Calculated properties

Calculations on Sn₂Pt₃Pd₅Zr₈Ge₂Si₄ (space group Cm) with HSE06 yield a hole conductivity effective mass (directional harmonic mean) of 0.464 m0 and an enthalpy of mixing ΔH_mix from the Pm end members Zr₄Pt₄SnGeSi₂ and Zr₄Pd₄SnGeSi₂ of -0.845 meV per atom.
With r2SCAN, we obtain for the (110) surface of Rb4HfTe4 (space group I-42m) (5.2 Å film) an E_surf of 0.2 J/m².
Calculations on a Re-for-W substitution in tungsten(VI) oxide (WO₃) (space group Pm-3m) (dopant: Re, 25%) with r2SCAN yield an a-axis lattice constant of 3.784 angstrom, a mean distance between the dopant and its 6 nearest neighbours of 1.867 angstrom and a relative change in volume per atom of -0.959 %.
Calculations on the (101) surface of Pt₃Mg₅ (space group I4/mcm) (4.7 Å thick film) with N12 (remark: doubtful: it includes the strain energy of another functional's geometry) yield an E_surf of 1.2 J/m².
Calculations on a (311) film of PtAl2 (about 7 Å thick) with PBEsol yield a near-Fermi-level density of states (DOS, window half-width ≈ 0.2 eV) of 0.535 states/eV per atom.
With r2SCAN, we obtain for a vanadium-for-Nb substitution in niobium diboride (NbB₂) (space group P-3m1) (1 of 18 replaced) an a-axis lattice constant of 3.096 angstrom, a c of 3.312 angstrom, a mean distance between the dopant and its 12 nearest neighbours of 2.405 angstrom and a relative change in volume per atom of -0.749 %.
Calculations on an Al-for-Co substitution in orthorhombic cobalt diselenide (space group Pnnm) (1 of 8 replaced) with LDA (remark: doubtful: it includes the strain energy of another functional's geometry) yield an energy of substitution of -0.5 eV.
Calculations on a (001)-oriented slab of CuAu₂ (thickness of about 11 Å, with substitution of the outermost Au by Ag) with OFR2 yield a theoretical bandgap of 0.0 eV.
With Stillinger-Weber (force field), we obtain for Cd5S4Se (space group I-4) an average volume per atom of 25 Å³/atom.
With GLLB-SC, we obtain for a sheet of Hf2SSe3 (space group Pmn21) (3 layers) an electron effective mass of 0.39 m0.
Calculations on a Ga-for-Mo substitution in Mo₂WTaSe₈ (space group Imm2) (1 of 4 replaced) with r2SCAN+D3(BJ)-ATM (remark: doubtful: the cells may differ in a second way, such as a distortion that only some of them made, so their differences needn't come from the stated change) yield a near-Fermi-level density of states (DOS, window half-width ≈ 0.4 eV) of 0.431 states/eV per atom.
Calculations on the neutral Ca vacancy in Zn₄Ca₂GeSi₃ (space group P-4m2) (30-atom cell, chemical potentials of the pure elements) with r2SCAN yield an energy of formation of 2.9 eV.
Calculations on the neutral Ge vacancy in Ni₅Ge₂ (space group Cccm) (Ni-rich case, periodic cell with 28 atoms) with r2SCAN yield an energy of formation of 1.8 eV.
With PBEsol, we obtain for a Mn-for-vanadium substitution in Mo₂VTiN₄ (space group P3m1) (1 of 4 replaced) an energy of substitution of 1.6 eV.
Calculations on the (11-20) surface of ZnCd₂S₂Te (space group P3m1) (10.4 Å thick film) with PBEsol yield an electron affinity (EA) of 4.2 eV.
Calculations on a Zr-for-Hf substitution in AlTa₂Hf₂C₃ (space group P6₃/mmc) (dopant: Zr, 25%) with PBEsol yield a near-Fermi-level density of states (DOS, window half-width ≈ 0.4 eV) of 0.253 states/eV per atom.
Calculations on the (110) surface of Ti2V2GaS8 (space group Imm2) (4.8 Å film) with PBEsol+DMFT yield a largest persistent d-electron local moment in the paramagnet of 2.345 Bohr magnetons and a largest unscreened (instantaneous) d-shell local moment of 2.687 Bohr magnetons.
With WC, we obtain for the (110) surface of Sc2ZnGa (space group Fm-3m) (4.7 Å film) a vacuum work function of 3.0 eV.
With PBEsol, we obtain for a (100) film of RuB2 (about 10 Å thick) an a-axis lattice constant of 4.024 angstrom, a b lattice parameter of 4.625 angstrom, an average nearest-neighbour interatomic distance of 1.896 angstrom and a distance between the outermost atomic planes of 8.428 angstrom.
With r2SCAN, we obtain for a Pb-for-In substitution (site 2 of 2) in In₃RhMg₁₂ (space group P4/mmm) (1 of 6 replaced) an a-axis lattice constant of 4.423 angstrom, a c of 17.22 angstrom, a mean distance between the dopant and its 12 nearest neighbours of 3.177 angstrom and a relative change in volume per atom of 0.600 %.
Calculations on the (010) surface of Zn₂MgRb₂Se₄ (space group C2/m) (8.0 Å thick film) with HSE06 yield a theoretical bandgap of 2.3 eV.
Calculations on the neutral In vacancy (site 5 of 5) in ordered InP₀.₄As₀.₆ (space group Cm) (30 atoms/cell) with revTPSS (remark: doubtful: the moment doesn't fit the electron count, so bands are partly filled on this k-mesh) yield a net μ_spin per cell of 0.767 Bohr magnetons and a maximum atom-resolved spin moment of 0.251 Bohr magnetons.
With r2SCAN, we obtain for a Sb-for-Sn substitution (site 2 of 2) in Sn₄CaSe₅ (space group Immm) (1 of 12 replaced) an a-axis lattice constant of 4.297 angstrom, a b lattice parameter of 6.007 angstrom, a c of 21.08 angstrom, a mean distance between the dopant and its 6 nearest neighbours of 2.948 angstrom and a relative change in volume per atom of -0.269 %.
With PBEsol, we obtain for V₂TiHfN₄ (space group R3m) an elastic tensor component C33 of 497.5 GPa, an elastic tensor component C44 of 209.9 GPa, a VRH Poisson's ratio of 0.262, a longitudinal sound velocity v_l (polycrystalline) of 7.940 km/s, a speed of sound (shear waves, polycrystal) of 4.511 km/s and an elastic-constant Debye temperature T_D of 707.3 K.
Calculations on a neutral O interstitial in Hf8C4N3 (space group C2/m) (30-atom cell, from the pure elements) with HSE06 (remark: doubtful: it includes the strain energy of another functional's geometry) yield an energy of formation of -4.8 eV.
With LAK, we obtain for neutral antisite Zr on the Hf sublattice (next to 9 Hf and 5 Pd) in ordered Hf₁.₅Zr₀.₅Pd (space group P4mm) (24 atoms/cell) a near-Fermi-level density of states (DOS, window half-width ≈ 0.4 eV) of 0.626 states/eV per atom.
Calculations on Zr substituting for Hf in HfTi4NbN6 (space group P4mm) (1 in 4) with HSE06 yield an energy of substitution of 0.0 eV.
Calculations on the (110) surface of RuCaBa₂O₆ (space group Fm-3m) (8.8 Å thick film) with HSE06 (remark: not the ground state) yield a net magnetization of 0.2 μ_B/atom.
With BLYP, we obtain for the (010) surface of AuPdCs₂O₄ (space group Amm2) (7.8 Å thick film) a vacuum work function of 3.3 eV.
Calculations on a Ta-for-Zr substitution (12-fold site) in Zr₆SiSb₂ (space group P31m) (1 of 18 replaced) with PBEsol yield a near-Fermi-level density of states (DOS, window half-width ≈ 0.4 eV) of 0.720 states/eV per atom.
Calculations on a Cd-for-Au substitution in Au₃Ir₂Hf₃ (space group P-62m) (1 of 9 replaced) with LDA (remark: doubtful) yield a near-Fermi-level density of states (DOS, window half-width ≈ 0.4 eV) of 0.505 states/eV per atom.
Calculations on the neutral Sr vacancy (site 6 of 7) in ordered Ba₀.₀₆₂₅Sr₀.₉₃₇₅ (space group P4/mmm) (Sr-rich case, periodic cell with 32 atoms) with r2SCAN+D3(BJ)-ATM+SOC (remark: doubtful: it includes the strain energy of another functional's geometry) yield an energy of formation of 1.2 eV.